DFT results

1. ordered InAs<sub>0.75</sub>P<sub>0.25</sub> (P-43m, cubic), P-on-In antisite defect (PIn): DFT-HSE06 (2+/+) thermodynamic transition level above the valence band edge 0.64 eV, (2+/+) thermodynamic transition level below the conduction band edge 0.02 eV, (+/0) thermodynamic transition level above the valence band edge 0.65 eV, (+/0) thermodynamic transition level below the conduction band edge 0.00 eV